Simulation summary

According to DFT (PBEsol), BiIrTe [Pca2₁, orthorhombic] has a bulk elastic modulus of 125 GPa.

At the TPSS level, HfInTiZn [P4mm, tetragonal] shows a DOS within ~0.2 eV of E_F of 0.938 states/eV per atom and an average band velocity magnitude at E_F of 2.706 10⁵ m/s.